{"compound": "CoSi2", "space_group": "Fm-3m", "system": "fluorite-type structure, under a constant hydrostatic pressure of 4 GPa, in shear on (001) along [110], other stresses relaxed, stress and strain counted from the hydrostatic state", "method": "r²SCAN", "remark": "the structure may change to another form before the highest stress; past the first instability in r2SCAN", "relative volume change at 14.9% shear strain [%]": 0.6, "relative volume change at 15.8% shear strain [%]": 0.7, "relative volume change at 16.6% shear strain [%]": 0.8, "relative volume change at 17.5% shear strain [%]": 0.9, "relative volume change at 21% shear strain [%]": 1.2, "relative volume change at 24.5% shear strain [%]": 1.6}
{"compound": "AlN", "space_group": "P63mc", "system": "ordered alloy formed by replacing 1 out of every 8 Al atoms with Ge, WZ structure, P3m1 Al7GeN8 cell, charge state q = 0, tension ∥ [0001], other σij = 0", "method": "r²SCAN", "remark": "run without spin, though a magnetic state lies lower at the highest stress", "dilatation at 13.8% applied strain in tension [%]": 9.6, "dilatation at 14.4% applied strain in tension [%]": 10.3, "dilatation at 14.7% applied strain in tension [%]": 11.6}
{"compound": "Ru", "space_group": "P63/mmc", "system": "in compression along [0001], other stresses relaxed", "method": "r²SCAN", "dilatation ΔV/V0 at an applied compressive strain of 0.8% [%]": -0.4, "dilatation ΔV/V0 at an applied compressive strain of 2% [%]": -1.0, "dilatation ΔV/V0 at an applied compressive strain of 4% [%]": -1.9, "dilatation ΔV/V0 at an applied compressive strain of 6% [%]": -2.6, "dilatation ΔV/V0 at an applied compressive strain of 8% [%]": -2.9, "dilatation ΔV/V0 at an applied compressive strain of 10% [%]": -3.0}
{"compound": "TaN", "space_group": "Fm-3m", "system": "in shear on (001) along [110], other stresses relaxed", "method": "r²SCAN", "remark": "in r2SCAN the structure is unstable, or nearly so, even before it's strained", "relative volume change at 35% shear strain [%]": 1.1, "relative volume change at 38.5% shear strain [%]": 1.6, "relative volume change at 40.2% shear strain [%]": 2.1, "relative volume change at 42% shear strain [%]": 2.6, "relative volume change at 42.9% shear strain [%]": 3.0, "relative volume change at 43.8% shear strain [%]": 3.7}
{"compound": "MoSi2", "space_group": "I4/mmm", "system": "C11b-type, [110] compression, transverse and shear stresses relaxed", "method": "r²SCAN", "dilatation ΔV/V0 at an applied compressive strain of 0.8% [%]": -0.6, "dilatation ΔV/V0 at an applied compressive strain of 2% [%]": -1.5, "dilatation ΔV/V0 at an applied compressive strain of 4% [%]": -2.9, "dilatation ΔV/V0 at an applied compressive strain of 6% [%]": -4.2, "dilatation ΔV/V0 at an applied compressive strain of 8% [%]": -5.4, "dilatation ΔV/V0 at an applied compressive strain of 10% [%]": -6.5}
{"compound": "ZnO", "space_group": "P63mc", "system": "wurtzite, (10-11)[-12-10] shear, all other stress components relaxed", "method": "r²SCAN", "relative volume change at 21% shear strain [%]": -2.6, "relative volume change at 24.5% shear strain [%]": -3.7, "relative volume change at 26.4% shear strain [%]": -4.4, "relative volume change at 28% shear strain [%]": -5.0, "relative volume change at 28.9% shear strain [%]": -5.5, "relative volume change at 29.8% shear strain [%]": -6.0}
{"compound": "MgO", "space_group": "Fm-3m", "system": "sheared along [11-2] on (111), cell otherwise free to relax", "method": "r²SCAN", "remark": "past the first instability in r2SCAN", "relative volume change at 21% shear strain [%]": 5.6, "relative volume change at 24.5% shear strain [%]": 7.6, "relative volume change at 28% shear strain [%]": 9.7, "relative volume change at 31.5% shear strain [%]": 12.2, "relative volume change at 35% shear strain [%]": 14.7, "relative volume change at 38.5% shear strain [%]": 17.5}
{"compound": "SrTiO3", "space_group": "Pm-3m", "system": "cubic perovskite structure, in tension along [110], other stresses relaxed", "method": "r²SCAN", "remark": "in r2SCAN the structure is unstable, or nearly so, even before it's strained; run without spin, though a magnetic state lies lower at the highest stress", "dilatation at 30% applied strain in tension [%]": 22.4, "dilatation at 32.5% applied strain in tension [%]": 25.0, "dilatation at 35% applied strain in tension [%]": 27.3, "dilatation at 37.5% applied strain in tension [%]": 29.9, "dilatation at 40% applied strain in tension [%]": 32.2, "dilatation at 42.5% applied strain in tension [%]": 34.6}
{"compound": "TiSi2", "space_group": "Fddd", "system": "C54 structure, axes b < a < c, in compression along [010], other stresses relaxed", "method": "r²SCAN", "dilatation ΔV/V0 at an applied compressive strain of 12% [%]": -7.2}
{"compound": "CaF2", "space_group": "Fm-3m", "system": "fluorite-type structure, in tension along [110], other stresses relaxed", "method": "r²SCAN", "remark": "past the first instability in r2SCAN", "dilatation at 27.5% applied strain in tension [%]": 17.3, "dilatation at 30% applied strain in tension [%]": 19.4, "dilatation at 32.5% applied strain in tension [%]": 21.5}
{"compound": "InP", "space_group": "F-43m", "system": "ordered alloy formed by replacing 1 out of every 8 In atoms with C, F-43m In7CP8 cell, zero net charge, (111)[11-2] shear deformation with all other strains free to relax", "method": "r²SCAN", "relative volume change at 1.4% shear strain [%]": 0.0, "relative volume change at 3.5% shear strain [%]": 0.0, "relative volume change at 7% shear strain [%]": -0.2, "relative volume change at 10.5% shear strain [%]": -0.5, "relative volume change at 14% shear strain [%]": -0.9, "relative volume change at 17.5% shear strain [%]": -1.4}
{"compound": "C", "space_group": "Fd-3m", "system": "sheared along [001] on (110), cell otherwise free to relax", "method": "r²SCAN", "relative volume change at 19.2% shear strain [%]": 4.7, "relative volume change at 20.1% shear strain [%]": 5.5}
{"compound": "NiSi", "space_group": "Pnma", "system": "MnP prototype, b < a < c setting, isotropic in-plane tensile strain in (100), perpendicular direction free to relax", "method": "r²SCAN", "relative volume change at 7% biaxial strain [%]": 7.8, "relative volume change at 7.2% biaxial strain [%]": 8.0, "relative volume change at 7.5% biaxial strain [%]": 7.9, "relative volume change at 8% biaxial strain [%]": 8.3}
{"compound": "Si", "space_group": "Fd-3m", "system": "ordered alloy with C on 1 of 32 Si sites, neutral Si31C cell of symmetry I-43m, in shear on (111) along [11-2], other stresses relaxed", "method": "r²SCAN", "relative volume change at 42% shear strain [%]": -7.3}
{"compound": "Al", "space_group": "Fm-3m", "system": "sheared along [1-10] on (111), cell otherwise free to relax", "method": "r²SCAN", "remark": "past the first instability in r2SCAN", "relative volume change at 17.5% shear strain [%]": 1.8, "relative volume change at 18.6% shear strain [%]": 1.9, "relative volume change at 21% shear strain [%]": 2.3, "relative volume change at 24.5% shear strain [%]": 2.6}
{"compound": "WSi2", "space_group": "I4/mmm", "system": "C11b structure, in compression along [001], other stresses relaxed", "method": "r²SCAN", "remark": "past the first instability in r2SCAN", "dilatation ΔV/V0 at an applied compressive strain of 30% [%]": -14.0}
{"compound": "TiN", "space_group": "Fm-3m", "system": "uniaxial deformation normal to the (111) planes, Poisson effect suppressed", "method": "r²SCAN", "remark": "past the first instability in r2SCAN", "dilatation at 15% applied strain in tension [%]": 15.0, "dilatation at 18% applied strain in tension [%]": 18.0, "dilatation at 21% applied strain in tension [%]": 21.0, "dilatation at 24% applied strain in tension [%]": 24.0, "dilatation at 27% applied strain in tension [%]": 27.0, "dilatation at 30% applied strain in tension [%]": 30.0}
{"compound": "La2O3", "space_group": "P-3m1", "system": "A-type structure, in shear on (0001) along [-12-10], other stresses relaxed", "method": "r²SCAN", "remark": "the indices depend on the axes' setting, which may be turned 180° about c from the usual one", "relative volume change at 1.4% shear strain [%]": 0.0, "relative volume change at 3.5% shear strain [%]": 0.2, "relative volume change at 7% shear strain [%]": 1.0, "relative volume change at 10.5% shear strain [%]": 2.0, "relative volume change at 14% shear strain [%]": 3.4, "relative volume change at 17.5% shear strain [%]": 4.9}
{"compound": "Si3N4", "space_group": "P63/m", "system": "β-Si3N4 prototype, triaxial tension with principal stresses σ1 = σ2 = σ3", "method": "r²SCAN", "engineering volume strain εV at a direction-averaged linear strain of 12% [%]": 40.5, "engineering volume strain εV at a direction-averaged linear strain of 13% [%]": 44.3, "engineering volume strain εV at a direction-averaged linear strain of 13.5% [%]": 46.2}
{"compound": "CdTe", "space_group": "F-43m", "system": "sheared along [1-10] on (111), cell otherwise free to relax", "method": "r²SCAN", "relative volume change at 21% shear strain [%]": -1.8, "relative volume change at 24.5% shear strain [%]": -2.5, "relative volume change at 28% shear strain [%]": -3.5, "relative volume change at 31.5% shear strain [%]": -4.5, "relative volume change at 35% shear strain [%]": -5.6, "relative volume change at 38.5% shear strain [%]": -6.7}
{"compound": "SiO2", "space_group": "P3121", "system": "α-quartz phase, tensile loading in the [2-1-10] direction, remaining stresses relaxed to zero", "method": "r²SCAN", "remark": "past the peak, where the crystal may have given way; past the first instability in r2SCAN", "dilatation at 36.9% applied strain in tension [%]": 16.6}
{"compound": "Al3Sc", "space_group": "Pm-3m", "system": "L12 structure, in tension along [111], other stresses relaxed", "method": "r²SCAN", "dilatation at 1% applied strain in tension [%]": 0.7, "dilatation at 2.5% applied strain in tension [%]": 1.8, "dilatation at 5% applied strain in tension [%]": 3.6, "dilatation at 7.5% applied strain in tension [%]": 5.5, "dilatation at 10% applied strain in tension [%]": 7.6, "dilatation at 12.5% applied strain in tension [%]": 9.8}
{"compound": "GaN", "space_group": "P63mc", "system": "wurtzite, (10-11)[-12-10] shear, all other stress components relaxed", "method": "r²SCAN", "relative volume change at 1.4% shear strain [%]": 0.0, "relative volume change at 3.5% shear strain [%]": 0.0, "relative volume change at 7% shear strain [%]": -0.1, "relative volume change at 10.5% shear strain [%]": -0.3, "relative volume change at 14% shear strain [%]": -0.5, "relative volume change at 17.5% shear strain [%]": -0.8}
{"compound": "Ge", "space_group": "Fd-3m", "system": "sheared along [110] on (001), cell otherwise free to relax", "method": "r²SCAN", "relative volume change at 1.4% shear strain [%]": 0.0, "relative volume change at 3.5% shear strain [%]": 0.0, "relative volume change at 7% shear strain [%]": 0.2, "relative volume change at 10.5% shear strain [%]": 0.5, "relative volume change at 14% shear strain [%]": 0.7, "relative volume change at 17.5% shear strain [%]": 1.0}
{"compound": "Cu", "space_group": "Fm-3m", "system": "in biaxial tension in (111), equal strains in the plane, free along its normal", "method": "r²SCAN", "remark": "past the first instability in r2SCAN", "relative volume change at 12% biaxial strain [%]": 13.8, "relative volume change at 14% biaxial strain [%]": 15.6, "relative volume change at 16% biaxial strain [%]": 17.2, "relative volume change at 18% biaxial strain [%]": 18.5}
{"compound": "Mo", "space_group": "Im-3m", "system": "under a constant hydrostatic pressure of 4 GPa, in shear on (112) along [-1-11], other stresses relaxed, stress and strain counted from the hydrostatic state", "method": "r²SCAN", "relative volume change at 19.2% shear strain [%]": 1.2, "relative volume change at 21% shear strain [%]": 1.4}
{"compound": "GaAs", "space_group": "F-43m", "system": "under uniaxial compression along [111], all other stress components relaxed", "method": "r²SCAN", "dilatation ΔV/V0 at an applied compressive strain of 0.8% [%]": -0.5, "dilatation ΔV/V0 at an applied compressive strain of 2% [%]": -1.3, "dilatation ΔV/V0 at an applied compressive strain of 4% [%]": -2.5, "dilatation ΔV/V0 at an applied compressive strain of 6% [%]": -3.6, "dilatation ΔV/V0 at an applied compressive strain of 8% [%]": -4.8, "dilatation ΔV/V0 at an applied compressive strain of 10% [%]": -5.8}
{"compound": "LiTaO3", "space_group": "R3c", "system": "LiNbO3 structure, under uniaxial tensile stress along [10-10]", "method": "r²SCAN", "dilatation at 1% applied strain in tension [%]": 0.6, "dilatation at 2.5% applied strain in tension [%]": 1.6, "dilatation at 5% applied strain in tension [%]": 3.3, "dilatation at 7.5% applied strain in tension [%]": 5.0, "dilatation at 8.8% applied strain in tension [%]": 6.0, "dilatation at 9.5% applied strain in tension [%]": 6.8}
{"compound": "Pd", "space_group": "Fm-3m", "system": "under uniaxial tension along [110], all other stress components relaxed", "method": "r²SCAN", "remark": "a lower, probably false magnetic state was set aside; run without spin, though a magnetic state lies lower at the highest stress", "dilatation at 8.1% applied strain in tension [%]": 1.1, "dilatation at 8.8% applied strain in tension [%]": 1.2, "dilatation at 9.4% applied strain in tension [%]": 1.2, "dilatation at 10% applied strain in tension [%]": 1.3, "dilatation at 10.6% applied strain in tension [%]": 1.3, "dilatation at 11.2% applied strain in tension [%]": 1.4}
{"compound": "Ag", "space_group": "Fm-3m", "system": "sheared along [1-10] on (110), cell otherwise free to relax", "method": "r²SCAN", "relative volume change at 17.5% shear strain [%]": 0.5, "relative volume change at 21% shear strain [%]": 0.6}
{"compound": "Ti", "space_group": "P63/mmc", "system": "sheared along [-12-10] on (10-10), cell otherwise free to relax", "method": "r²SCAN", "remark": "in r2SCAN the structure is unstable, or nearly so, even before it's strained", "relative volume change at 1.4% shear strain [%]": 0.0, "relative volume change at 3.5% shear strain [%]": 0.0, "relative volume change at 7% shear strain [%]": 0.0, "relative volume change at 8.8% shear strain [%]": 0.0, "relative volume change at 10.5% shear strain [%]": 0.0, "relative volume change at 11.4% shear strain [%]": 0.0}
{"compound": "W", "space_group": "Im-3m", "system": "under uniaxial tension along [211], all other stress components relaxed", "method": "r²SCAN", "dilatation at 15% applied strain in tension [%]": 5.9, "dilatation at 16.2% applied strain in tension [%]": 6.2, "dilatation at 17.5% applied strain in tension [%]": 6.5, "dilatation at 18.8% applied strain in tension [%]": 6.7, "dilatation at 20% applied strain in tension [%]": 6.4}